| Crystal | Space group | System | Method | Result |
|---|---|---|---|---|
| TlCl | Fm$\bar{3}$m | (001) surface plane, 19.0 Å film | LDA | conduction band minimum below the vacuum level 3.15 eV |
| Ag5Cu4 | Fmmm | - | HSE06 | density of states within about 0.2 eV of the Fermi energy 0.257 states/eV per atom |